Q: What does r2SCAN+rVV10//rev-vdW-DF2 give for the reaction Si2H6* → 2 SiH3* on Ni-terminated δ-Ni2Si(100) (axes b < a < c) precovered with 2.9 PF3 per nm² (1.05 nm² cell) (remark: not checked against measurements; the layer rearranges into a higher form than its reference, and a lower one may exist; it may split as it lands)?
A: The ΔE$_{r}$ (each adsorbed species calculated separately) is -0.72 eV.

Q: What does optB88-vdW//rev-vdW-DF2 give for the surface reaction SiH$_{3}$Cl_ad → SiH$_{2}$Cl_ad + H_ad on Si-terminated NiSi$_{2}$(111) in the presence of 15.6 coadsorbed Ni per nm² (1.15 nm² cell) (remark: not checked against measurements)?
A: The ΔE$_{r}$ (each adsorbed species calculated separately) is 0.11 eV.

Q: What does optB88-vdW//rev-vdW-DF2 give for the reaction Al(N(CH3)2)3* + ZrCl4* → Al(N(CH3)2)3Cl* + ZrCl3* on Al-terminated D023-ZrAl3(110) (remark: this method puts whole depositions too far uphill)?
A: The ΔE$_{r}$ (each adsorbed species calculated separately) is 0.81 eV.

Task: estimate the r2SCAN+rVV10//rev-vdW-DF2 result for the elementary step HCOOH* → CHOH* + O* on PF$_{3}$-covered Rh(111) with 3.0 preadsorbed PF$_{3}$ per nm² (1.01 nm² cell) (remark: not checked against measurements; an adsorbed state may be short-lived; the slab's lower magnetic state isn't used).
Answer: ΔE$_{r}$ (each adsorbed species calculated separately) 0.19 eV